DFT (PBEsol) predicts that calcium on a lattice site (Ca_{Pd}) in Pd (on 1 of 27 sublattice sites) has a D(E) averaged from about 0.4 eV below to about 0.4 eV above E_F of 1.560 states/eV per atom.
DFT (PBEsol) predicts that a neutral aluminum vacancy defect (Vac_{Al}) (next to 6 Al, 2 Pt, 4 Rh and 2 Ru) in orthorhombic Al3PtRhRu [Amm2] (supercell of 24 atoms) has a D(E) averaged from about 0.4 eV below to about 0.4 eV above E_F of 0.244 states/eV per atom.
r2SCAN meta-GGA predicts that an antimony-for-selenium substitution (Sb_{Se}) (site 3 of 7) in trigonal Pt2SSe7Zr2 [P3m1] (on 1 of 21 sublattice sites) has a D(E) averaged from about 0.4 eV below to about 0.4 eV above E_F of 0.206 states/eV per atom.
HSE06 hybrid DFT gives a neutral calcium vacancy defect (Vac_{Ca}) in tetragonal CaCu4Si3 [P4/mmm] (supercell of 32 atoms) a D(E) averaged from about 0.4 eV below to about 0.4 eV above E_F of 0.326 states/eV per atom.
HISS predicts that LaAgZn2 [Pnma] has a D(E) averaged from about 0.4 eV below to about 0.4 eV above E_F of 0.582 states/eV per atom.
rev-vdW-DF2 predicts that TaIr2Cu [P4/mmm] has a D(E) averaged from about 0.4 eV below to about 0.4 eV above E_F of 0.292 states/eV per atom.
HSEsol predicts that a neutral molybdenum vacancy defect (Vac_{Mo}) in monoclinic MoTa3W2 [Pm] (supercell of 36 atoms) has a D(E) averaged from about 0.4 eV below to about 0.4 eV above E_F of 0.677 states/eV per atom.
DFT (PBEsol) predicts that a platinum-for-palladium substitution (Pt_{Pd}) in Heusler Pd2SnTi [Fm-3m] (on 1 of 16 sublattice sites) has a D(E) averaged from about 0.4 eV below to about 0.4 eV above E_F of 0.671 states/eV per atom.
rVV10 predicts that a neutral tungsten vacancy defect (Va_{W}) (4-fold site) in monoclinic S5Te3V2W2 [Pm] (supercell of 24 atoms) has a D(E) averaged from about 0.4 eV below to about 0.4 eV above E_F of 0.600 states/eV per atom.
rVV10 predicts that an iodine-for-bromine substitution (I_{Br}) in monoclinic BrClTh [P21/m] (on 1 of 8 sublattice sites) has a D(E) averaged from about 0.4 eV below to about 0.4 eV above E_F of 0.509 states/eV per atom.
DFT-LDA gives hexagonal MoPt3Ru3Ta [P-6m2] a D(E) averaged from about 0.4 eV below to about 0.4 eV above E_F of 0.633 states/eV per atom.
r2SCAN meta-GGA predicts that Mg substituting for Ge (site 1 of 2) in Fe2P-type Pt2Ge [P-62m] (11.1% Mg) has a D(E) averaged from about 0.4 eV below to about 0.4 eV above E_F of 0.304 states/eV per atom.